Computed values

With RPBE//rev-vdW-DF2, we obtain for IrF6* → IrF5* + F* on Si-terminated IrSi(011) (b < a < c) with 7.6 Cl nm⁻² preadsorbed (simulation cell of 1.57 nm² in the surface plane) (remark: the barrier may be too high, as the path starts above the reactants' lowest state; the layer rearranges into a higher form than its reference, and a lower one may exist; any barrier to entering the layer is left out; the saddle is mainly another motion than the bond's breaking) a transition-state energy relative to the gas-phase reactant of -0.01 eV.
With optB88-vdW//rev-vdW-DF2, we obtain for (CH3)3CNH2* dissociation to (CH3)3CNH* + H* on C6H6/Mo(110) with 1.7 C6H6 species/nm² (simulation cell of 1.75 nm² in the surface plane) (remark: the same calculation in rev-vdW-DF2 missed its lab check on clean surfaces' barriers; any barrier to entering the layer is left out) a transition-state energy relative to the gas-phase reactant of -0.46 eV.
Calculations on the reaction O2* → 2 O* on Rh(111) precovered with 9.9 CO per nm² (1.01 nm² cell) with optB88-vdW//rev-vdW-DF2 (remark: the same calculation in rev-vdW-DF2 missed its lab check on clean surfaces' barriers; any barrier to entering the layer is left out) yield a transition-state energy relative to the gas-phase reactant of -0.94 eV.
With rev-vdW-DF2, we obtain for the reaction Ni(tmeda)Cl2* → Ni(CH3N(CH2)CH2CH2N(CH3)CH3)Cl2* + H* on Al/Ni-terminated NiAl(110) precovered with 11.0 H per nm² (1.64 nm² cell, tmeda: tetramethylethylenediamine) (remark: this method missed its lab check on clean surfaces' barriers; any barrier to entering the layer is left out) a transition-state energy relative to the gas-phase reactant of -0.16 eV.
Calculations on the bond scission step SiH2I2* → SiHI2* + H* on the Co/Si-terminated (100) facet of CoSi decorated with Co adatoms at 20.5 nm⁻² (simulation cell of 1.17 nm² in the surface plane) with r²SCAN+rVV10//rev-vdW-DF2 (remark: the same calculation in rev-vdW-DF2 missed its lab check on clean surfaces' barriers; the energy of spin polarization is rev-vdW-DF2's; the saddle is mainly another motion than the bond's breaking; the slab's lower magnetic state isn't used; further bonds break past the saddle) yield a transition-state energy relative to the gas-phase reactant of -1.73 eV.
With optB88-vdW//rev-vdW-DF2, we obtain for the reaction HCOOH* → HCO* + OH* on Ru(0001) precovered with 1.3 chd per nm² (1.59 nm² cell, chd: 1,3-cyclohexadiene) (remark: the same calculation in rev-vdW-DF2 missed its lab check on clean surfaces' barriers; the search may have missed a lower arrangement of the layer; any barrier to entering the layer is left out) a transition-state energy relative to the gas-phase reactant of -0.68 eV.
Calculations on the reaction RhCl(CO)2* → Rh(CO)2* + Cl* on Si-terminated MnP-type RhSi(011) (axes b < a < c) precovered with 12.6 Si per nm² (1.58 nm² cell) with optB88-vdW//rev-vdW-DF2 (remark: the same calculation in rev-vdW-DF2 missed its lab check on clean surfaces' barriers; the saddle has no imaginary mode on a rigid slab; the search may have missed a lower arrangement of the layer; the saddle is mainly another motion than the bond's breaking) yield a transition-state energy relative to the gas-phase reactant of -2.99 eV and a ΔΔE_TS (covered − clean, each vs. gas phase) of 0.37 eV.
Calculations on the reaction Ni(CH2CHCH2)2* → Ni(CH2CHCH2)(CH2CHCH)* + H* on Ni-terminated δ-Ni2Si(100) (axes b < a < c) precovered with 6.7 CH3 per nm² (1.05 nm² cell) with RPBE//rev-vdW-DF2 (remark: the surface itself rearranges; the layer rearranges into a higher form than its reference, and a lower one may exist; getting through the layer probably has a higher barrier) yield a transition-state energy relative to the gas-phase reactant of 2.55 eV.
Calculations on the reaction Ir(MeCp)(cod)* → Ir(cyclo[C(CH2)CHCHCHCH])(cod)* + H* on Ir(111) precovered with 5.6 CO per nm² (1.61 nm² cell, cod: 1,5-cyclooctadiene) with rev-vdW-DF2 (remark: this method missed its lab check on clean surfaces' barriers; any barrier to entering the layer is left out) yield a transition-state energy relative to the gas-phase reactant of -0.39 eV.
With optB88-vdW//rev-vdW-DF2, we obtain for the reaction SiHCl3* → SiCl3* + H* on Ru/Si-terminated CsCl-type RuSi(110) precovered with 12.3 O per nm² (0.97 nm² cell) (remark: the same calculation in rev-vdW-DF2 missed its lab check on clean surfaces' barriers; the layer has a lower arrangement that the search missed; the barrier may be too high, as the path starts above the reactants' lowest state; the surface itself rearranges; counts from the reactant's rearranged layer; the top may be too high, as its layer is in a higher form than the reactant's; the search may have missed a lower arrangement of the layer; may include a further rebuilding of the surface) a transition-state energy relative to the gas-phase reactant of 1.35 eV.
Calculations on the Al(CH3)2Cl* → Al(CH3)2* + Cl* step on Al3Ta(110) with Al termination and 8.6 Cl per nm² preadsorbed (simulation cell of 1.4 nm² in the surface plane) with r²SCAN+rVV10//rev-vdW-DF2 (remark: the same calculation in rev-vdW-DF2 missed its lab check on clean surfaces' barriers; the layer has a lower arrangement that the search missed; the surface itself rearranges; the layer rearranges into a higher form than its reference, and a lower one may exist; may include a further rebuilding of the surface) yield a transition-state energy relative to the gas-phase reactant of 1.74 eV.
Calculations on the MoCl4* → MoCl3* + Cl* step on Mo3Si(110) with Si termination and 7.4 Cl per nm² preadsorbed (simulation cell of 1.35 nm² in the surface plane) with optB88-vdW//rev-vdW-DF2 (remark: the same calculation in rev-vdW-DF2 missed its lab check on clean surfaces' barriers; the layer rearranges into a higher form than its reference, and a lower one may exist; any barrier to entering the layer is left out) yield a transition-state energy relative to the gas-phase reactant of -0.18 eV.